When La4C2Br5 in Immm, no. 71 (axes a < b < c) is calculated with r2SCAN (remark: without dispersion, so weakly bound layers or chains may lie too far apart), the cell length a is 4.034 Å, the lattice parameter b is 8.337 Å and the lattice parameter c is 18.371 Å.

We ran r2SCAN on an O atom (bonded to 1 In and 3 Zn; 3.82 Å from the defect) at an O vacancy (charge 0; the missing O was bonded to 1 In and 3 Zn; nearest metals Zn at 1.4 Å, Zn at 1.8 Å, In at 2.0 Å, Zn at 2.5 Å and Zn at 3.1 Å) in amorphous oxide of In and Zn in the atomic ratio 1:3 (remark: not checked against measurements; a learned potential made the glass; the structure isn't a minimum in HSE06; with the core hole its sign may differ) and found that its initial-state oxygen 1s core-electron binding energy minus its mean value in the film without defects is -0.17 eV and its change in the atom's initial-state O 1s binding energy on introducing the defect is -0.16 eV.

When the reaction Ru(EtCp)2 → C14H17Ru* + H* (by C-H scission; Ru(EtCp)2 = bis(ethylcyclopentadienyl)ruthenium) on amorphous MoO3 with 4.1 × 10¹⁴ OH/cm² (model of Mo native oxide) (1.46 nm² cell) is calculated with r2SCAN+rVV10 (remark: not checked against measurements; one patch of a glass that a learned potential made), the reaction energy with the products still adsorbed, referenced to the separated reactants is -1.27 eV.

When substitutional Al on the Si site next to Cu in an interstitial position (Al_Si–Cu_i) in α-quartz silicon(IV) oxide in P3221, no. 154 (charge -1, spin 1/2, about C2 symmetry, nucleus: O with 2 Si at 1.62 Å, 4.59 Å from the atom with the most spin, mean of 2 alike) is calculated with r2SCAN on HSE06 geometries (remark: this charge is never the stable one), the ¹⁷O quadrupole coupling constant is -4.76 MHz and the Voronoi spin population of the atom is 0.008 electrons.

We ran optB88-vdW//rev-vdW-DF2 on bond scission in adsorbed CCCC to give 2 C2* on Ir(211) (remark: not checked against measurements) and found that its ΔE_rxn (species adsorbed separately) is -1.00 eV.

When the gas-phase reaction Si(CH3)3(OCH3) + SiH(OSiH3)3 → SiH(CH3)3 + Si(OCH3)(OSiH3)3 (second reactant: a molecular model of a hydride; surface modeled: silica) is calculated with r2SCAN-D4//ωB97X-D3(BJ) (remark: not checked against measurements), the ΔH‡(298 K) relative to separated reactants on the singlet surface is 96.8 kJ/mol.

We ran ωB97M(2)//PBE0-D3(BJ) on the gas-phase reaction AlMe2Cl + HF → AlMeFCl + CH4 and found that its 298 K reaction enthalpy is -181.0 kJ/mol.

We ran PBE0-D3(BJ)/SMD//B3LYP-D4 on Si-Si scission by OH⁻(aq) (Si model cluster: SiH2(SiH3)-SiH3) (3 further explicit waters, etchant at 1 mol/L, associative path) (remark: this method missed its lab check; in ωB97M-V/SMD it lies below a neighboring minimum, so is no barrier from that side) and found that its Gibbs free energy change at 25 °C from the isolated reactants to the third transition state (transfer of hydrogen) is 40.2 kJ/mol.

We ran r2SCAN on an In atom (bonded to 4 O and 1 H; to 6 O without the defect; 2.01 Å from the defect) at an O vacancy holding one H (charge +1; as H on metal; the missing O was bonded to 1 In and 2 Ga; nearest metals Ga at 2.1 Å, Ga at 2.5 Å, In at 3.1 Å, Ga at 3.2 Å and Ga at 3.6 Å) in amorphous oxide of In and Ga in the atomic ratio 2:1 (remark: such values missed their lab check, which had only other elements; a learned potential made the glass; the sign means little, as η is near 1) and found that its ¹¹⁵In quadrupole coupling C_Q (eQV_zz/h) is 268 MHz and its η (EFG) is 0.90.

When Ruddlesden-Popper Sr3Ti2O7 with 2 Sr replaced by Ca per 2 formula units (lowest arrangement found, stress-free, space group Cc, the ideal Ruddlesden-Popper cell's axes a ≤ b) is calculated with LDA (remark: not checked against measurements), the a-axis length is 3.843 Å, the lattice parameter b is 3.843 Å, the lattice parameter c is 19.609 Å, the V/Z is 144.79 Å^3, the mean metal–anion–metal bridging angle between octahedra is 168.1 degrees and the greatest deviation of any interaxial angle from 90° is 0.5 degrees.

When a Pbcn ZrO2 (110) slab in vacuum (4 cation layers) (indexed on a 5.0 × 5.6 × 5.2 Å cell, with 3 H2O taken up on each face per 39 Å² cell) is calculated with one-shot HSE06 on r2SCAN+rVV10 orbitals and geometries (remark: not checked against measurements; the Pbcn crystal isn't quite a minimum; it may have no barrier to the lower form; some molecules are loosely bound and turn easily; sensitive to the arrangement of H; only metastable; the k-mesh can miss a band edge), the VBM depth below the mean vacuum level of the two faces is 7.89 eV, the EA (average of both surfaces) is 1.90 eV and the computed band-gap energy (counting any surface states) is 6.0 eV.

When Ce-doped monoclinic Hf0.5Zr0.5O2 (P21/c) with 6.25% of cation sites substituted (stress-free, one quasi-random Hf15Zr15Ce2O64 cell) is calculated with LDA, the shortest axis of the pseudocubic unit cell is 5.097 Å, the intermediate axis length of the pseudocubic unit cell is 5.181 Å and the long-axis lattice parameter of the pseudocubic cell is 5.252 Å.

When a free-standing (110) nanofilm (thickness 1.24 nm) of cobalt monosilicide (CoSi) in P213, no. 198 (24 atomic layers, both faces Si-terminated and cut 0.58 Å above the next Co/Si layer, 300 K, current along [1-10]) is calculated with r2SCAN (remark: not checked against measurements; magnetic here, unlike the bulk, perhaps spuriously; functionals differ widely on its moments), the ballistic-limit G/W (chemical potential shift Δμ = -0.2 eV) is 3.72 G₀/nm, the ballistic-limit G/W (chemical potential shift Δμ = -0.1 eV) is 2.75 G₀/nm, the ballistic-limit G/W (chemical potential shift Δμ = +0.1 eV) is 2.21 G₀/nm and the ballistic-limit G/W (chemical potential shift Δμ = +0.2 eV) is 3.04 G₀/nm.

We ran HSE06 on V_O + 1H defect complex in a-InGaZnO4 (270 K/ps quench) (mean over 3 sites with 2 In + 1 Ga + 1 Zn around the site) (remark: a learned potential made the glass; not checked against measurements; leaves out levels buried in the valence band; some of its traps are shallow in r2SCAN, and may ionise in a larger cell) and found that its filled KS defect level vs. CBM, q = -1 is -0.96 eV.

We ran r2SCAN on substitutional Ru solute on the W site at a coherent (112) twin boundary in wolfram (W) in Im-3m, no. 229 and found that its Q_Bader(Ru), site nearest the fault plane is -0.72 e, its nearest-neighbour distance of Ru at the site closest to the fault plane is 2.732 Å, its QTAIM charge of Ru at a site remote from the fault is -0.75 e, its nearest-neighbor distance of Ru far from the fault is 2.754 Å and its defect relaxation volume away from the fault, in the bulk-like region is -1.9 Å^3.

When acetone adsorbed on amorphous HfO2 with 6.7 OH per nm² (coverage 0.84 per nm², intact) is calculated with HSE06-D3//r2SCAN+rVV10 (remark: not checked against measurements; one small patch, and a learned potential made the glass; a bond of the surface opens), the adsorption energy (negative if bound) is -1.11 eV.